Calculated properties

| formula | system | method | remark | result |
|---|---|---|---|---|
| reaction [Cd(H2O)7]²⁺ + NH2OH ⇌ [Cd(NH2OH)(H2O)5]²⁺ + 2 H2O in aqueous solution | ligand, in any protonation state: hydroxylamine | LC-ωPBE-D3(BJ)/SMD//B3LYP-D4 with no outer waters | the same calculation in ωB97M-V/SMD missed its lab check; the method's mean absolute error on like measurements is 8.8 log units | log10 of the association constant at 25 °C 3.9 |
| α-quartz SiO2(10-10) with 7.6 vicinal silanols per nm² | etch step (*O)3Si(OH) + HF(g) → (*O)3SiF + H2O(g) (HF replacing OH), 1.31 nm² slab model | r²SCAN+rVV10 | - | change in outward dipole moment per cell after the reaction step and removal of any gaseous product, relative to the surface before the step 0.00 e Å |